DFT results

Calculations on a parallel bilayer of H-MoTe2 midway between AbA BcB and AbA CaC stacking (biaxial strain ε = -1%, site order: bottom to top, uppercase = anion) with rev-vdW-DF2 (remark: not checked against measurements; sensitive to the choice of valence shells) yield an energy measured from that of the AbA BcB registry of 21.26 meV per unit cell and a vertical distance between the nearest atomic planes of adjacent layers of 3.611 Å.
With r2SCAN+rVV10, we obtain for a bilayer of MoSSe (S-Mo-Se from the bottom) on MoSe2 with its upper layer shifted 5/12 of the cell's long diagonal from AbA AbA stacking (sites lettered from the bottom, anions in capitals, strained to a common lattice, AbA BcB is at 1/3) (remark: not checked against measurements) an energy measured from that of the AbA BcB registry of 9.88 meV per unit cell, a vertical distance between the nearest atomic planes of adjacent layers of 3.208 Å and a potential step (top vacuum minus bottom vacuum) of 605.2 mV.
Calculations on a bilayer of H-WSTe (S-W-Te from the bottom) on WSe2 with its upper layer shifted 1/6 of the cell's long diagonal from AbA AbA stacking (sites lettered from the bottom, anions in capitals, strained to a common lattice, AbA BcB is at 1/3) with r2SCAN+rVV10 (remark: not checked against measurements) yield an energy measured from that of the AbA BcB registry of 50.63 meV per unit cell, a vertical distance between the nearest atomic planes of adjacent layers of 3.513 Å and a potential step (top vacuum minus bottom vacuum) of 1400.4 mV.
Calculations on an R-type WSe₂ homobilayer midway between the AbA BcB and AbA CaC registries (biaxial strain ε = -4%, site order: bottom to top, uppercase = anion) with rev-vdW-DF2 in Quantum ESPRESSO on VASP's geometries (remark: not checked against measurements; sensitive to the choice of valence shells) yield an energy measured from that of the AbA BcB registry of 11.27 meV per unit cell.
Calculations on a parallel bilayer of WS2 on MoS2 in AbA AbA stacking (anion positions in capital letters, lowest plane first, strained to remove the lattice mismatch) with rev-vdW-DF2 (remark: not checked against measurements; sensitive to the choice of valence shells) yield an energy measured from that of the AbA BcB registry of 69.28 meV per unit cell and a vertical distance between the nearest atomic planes of adjacent layers of 3.639 Å.
With DFT-LDA, we obtain for a bilayer of WSSe (S-W-Se from the bottom) on MoSSe (Se-Mo-S from the bottom) in AbA AbA stacking (anion positions in capital letters, lowest plane first, strained to remove the lattice mismatch) (remark: not checked against measurements) an energy measured from that of the AbA BcB registry of 72.93 meV per unit cell, a vertical distance between the nearest atomic planes of adjacent layers of 3.642 Å and a potential step (top vacuum minus bottom vacuum) of -2.6 mV.
Calculations on a bilayer of MoSSe (S-Mo-Se from the bottom) in AbA CaC stacking (sites lettered from the bottom, anions in capitals) with DFT-LDA (remark: not checked against measurements) yield an energy measured from that of the AbA BcB registry of 10.91 meV per unit cell, a vertical distance between the nearest atomic planes of adjacent layers of 3.000 Å, a potential step (top vacuum minus bottom vacuum) of 1389.5 mV, an interlayer C-mode frequency (rigid-layer approximation) of 20.4 cm⁻¹ and an interlayer breathing mode of rigid layers of 32.9 cm⁻¹.
With HSE06-D3(BJ) on r2SCAN+rVV10 geometries, we obtain for the H-WSTe/MoSe₂ heterobilayer with AbA CaC stacking (top layer S-W-Te from the bottom up) (anion positions in capital letters, lowest plane first, strained to remove the lattice mismatch) (remark: not checked against measurements; sensitive to the layer spacing, which this method didn't relax) an energy measured from that of the AbA BcB registry of 10.37 meV per unit cell.
With rev-vdW-DF2, we obtain for an R-type WS₂ homobilayer midway between the AbA BcB and AbA CaC registries (biaxial strain ε = +1%, site order: bottom to top, uppercase = anion) (remark: not checked against measurements; sensitive to the choice of valence shells) an energy measured from that of the AbA BcB registry of 15.94 meV per unit cell and a vertical distance between the nearest atomic planes of adjacent layers of 3.152 Å.
With DFT-LDA, we obtain for an R-type MoS₂ homobilayer midway between the AbA BcB and AbA CaC registries (biaxial strain ε = -2%, site order: bottom to top, uppercase = anion) (remark: not checked against measurements) an energy measured from that of the AbA BcB registry of 17.70 meV per unit cell and a vertical distance between the nearest atomic planes of adjacent layers of 3.080 Å.
With r2SCAN+rVV10, we obtain for a bilayer of H-MoSTe (S-Mo-Te from the bottom) on MoSe2 in AbA CaC stacking (sites lettered from the bottom, anions in capitals, strained to a common lattice) (remark: not checked against measurements) an energy measured from that of the AbA BcB registry of 6.87 meV per unit cell, a vertical distance between the nearest atomic planes of adjacent layers of 3.143 Å, a potential step (top vacuum minus bottom vacuum) of 1504.5 mV, an interlayer C-mode frequency (rigid-layer approximation) of 16.1 cm⁻¹, an interlayer breathing mode of rigid layers of 29.5 cm⁻¹ and a bottom-to-top interlayer electron transfer Δn of 0.99 ×10¹² cm⁻².
Calculations on a bilayer of WSSe (S-W-Se from the bottom) on MoSe2 midway between AbA BcB and AbA CaC stacking (anion positions in capital letters, lowest plane first, strained to remove the lattice mismatch) with DFT-LDA (remark: not checked against measurements) yield an energy measured from that of the AbA BcB registry of 23.45 meV per unit cell, a vertical distance between the nearest atomic planes of adjacent layers of 3.113 Å and a potential step (top vacuum minus bottom vacuum) of 628.9 mV.